First-principles data

With HSE06 hybrid DFT, we obtain for C_O-Si_Hf in monoclinic hafnia [P2₁/c] (O site in a shell of 4 Hf, mean radius 2.20 Å, charge states +2 and +1 with net moments of 0 μB and 1 μB respectively, the +2 state being metastable) (remark: it has rearranged away from the named sites; one charge is never the lowest (negative U); the host also self-traps holes; such barriers missed their lab check, and real ones can be far lower) a hole capture barrier E_b (classical, CCD, initial charge state q = +1) of 0.29 eV and a Marcus hole-capture barrier, q = +1 of 0.26 eV.
With HISS + transition-state theory with r²SCAN prefactors, we obtain for H interstitial in amorphous In-Ge-O (In:Ge = 5:1) (155-atom supercell, sample 1) (remark: a learned potential made the glass; the activation energy is too high, to judge by measurements on In-Ga-Zn oxides) a lg(D / cm² s⁻¹) at 100 °C for q = +1 of -13.3, a lg(D / cm² s⁻¹) at 200 °C for q = +1 of -10.9, a lg(D / cm² s⁻¹) at 300 °C for q = +1 of -9.4 and a lg(D / cm² s⁻¹) at 400 °C for q = +1 of -8.3.
With ωB97X-D3(BJ), we obtain for the gas-phase reaction of Mo(CH₂CHCHCH₂)₂ with H₂ giving the oxidative-addition product MoH₂(CH₂CHCHCH₂)₂ a S(products) − S(reactants) at 298 K and 1 bar of -145.6 J/(mol K) and a ΔZPE_rxn of 21.7 kJ mol⁻¹.
With r²SCAN+rVV10, we obtain for the ligand transfer F* + Hhfac → hfac* + HF, which hands hfac to the added Zn atom (originally bonded to 5 F) on ZnF2(110) with one added ZnF2 unit (1.65 nm² cell) a Bader atomic charge of the reacting zinc atom in the transition-state structure of 1.50 e, a Bader atomic charge of the reacting fluorine atom in the transition-state structure of -0.76 e and a Bader atomic charge of the reacting hydrogen atom in the transition-state structure of 0.70 e.
Calculations on the point defect Pt_Si in 4H-silicon carbide (4H polytype, charge -1, spin 3/2, on the hexagonal site of Si, about C3v symmetry, nucleus: Pt with 4 C at 2.07 to 2.09 Å, part of the defect and with the most spin) with DD-PBE0 on HSE06 geometries yield a net spin within the atom's Voronoi cell of 1.019 electrons.
With HSE06 on r²SCAN+rVV10 geometries, we obtain for Pca2₁ ZrO₂ with 12.5% Ho on cation sites, compensated by vacancies on 3.12% of O sites (no applied stress, one SQS realization with cell contents Zr₂₈Ho₄O₆₂) (remark: not checked against measurements; a more distorted form of the stress-free polar phase is lower; 4f levels left out) a calculated band-gap energy (counting any defect levels) of 4.95 eV.
Calculations on the band of the wag of SH2 bonded to Zn (the highest in wavenumber of 3 such; one mode per cell) at the reacting site after the step S-H* + MoO2Cl2 → S-MoO2Cl* + HCl on zinc-blende ZnS(110) with 1 ML of H₂S (one per surface Zn), one-third dissociated into SH and H (1.2 nm² per periodic cell) with rev-vdW-DF2 (remark: the product may have lower forms) yield a harmonic vibrational frequency of 611 1/cm.
Calculations on an O atom (bonded to 2 Ga and 1 Zn; to 1 Ga and 2 Zn without the defect; 3.23 Å from the defect) at an O vacancy with one H 2.2 Å away (charge -1; as H on metal; the missing O was bonded to 2 Ga and 1 Zn; the metals nearest to the vacant site are Ga at 1.6 Å, Zn at 1.7 Å, Ga at 2.7 Å, Zn at 3.1 Å and Zn at 3.2 Å) in amorphous In-Ga-Zn oxide (In:Ga:Zn = 1:1:2) with HSE06 on r²SCAN geometries (remark: such values missed their lab check; a learned potential made the glass; metals trap two of the electrons, and in HSE06 such forms are almost never as stable as charge +1; includes a lasting rearrangement of the glass) yield a ¹⁷O C_Q of 5.78 MHz.